{"formula": "o-HfO2", "sg": "Pca21", "case": "Al_Hf-F_O pair, charge +1, spin 1/2, on the O site with 3 Hf at a mean 2.10 Å, about C1 symmetry, nucleus: O with 1 Al at 1.89 Å and 2 Hf at 2.30 to 2.55 Å, with the most spin", "xc": "r²SCAN on HSE06 geometries", "remark": "a lower, rearranged state exists; the electron may be partly the host's own", "C_Q(¹⁷O) [MHz]": -9.57, "Voronoi spin population of the atom [electrons]": 0.626}
{"formula": "theta-Al2O3", "case": "Ga_Al-Si_Al pair, charge 0, spin 1/2, on the Al site with 4 O at a mean 1.77 Å and the Al site with 4 O at a mean 1.77 Å, about C1 symmetry, nucleus: O with 1 Si at 1.66 Å, 1 Al at 1.80 Å and 1 Ga at 1.95 Å, 1.66 Å from the atom with the most spin", "xc": "r²SCAN on HSE06 geometries", "remark": "this charge is never the stable one", "C_Q(¹⁷O) [MHz]": 4.14, "Voronoi spin population of the atom [electrons]": 0.135}
{"formula": "baddeleyite (ZrO2)", "case": "Tc_Zr center, charge +1, spin 1, about C1 symmetry, nucleus: O with 1 Tc at 2.05 Å and 3 Zr at 2.18 to 2.31 Å, 2.05 Å from the atom with the most spin", "xc": "r²SCAN on HSE06 geometries", "C_Q(¹⁷O) [MHz]": -4.12, "Voronoi spin population of the atom [electrons]": 0.046}
{"formula": "HfZrO4", "sg": "Pc", "case": "Ti_Hf-Y_Zr pair, polar orthorhombic phase, Hf and Zr in alternate (001) planes, charge 0, spin 1/2, about C1 symmetry, nucleus: O with 2 Hf at 2.07 to 2.12 Å, 1 Zr at 2.21 Å and 1 Y at 3.02 Å, 2.78 Å from the atom with the most spin", "xc": "r²SCAN on HSE06 geometries", "remark": "a lower, rearranged state exists", "C_Q(¹⁷O) [MHz]": 0.78, "Voronoi spin population of the atom [electrons]": 0.036}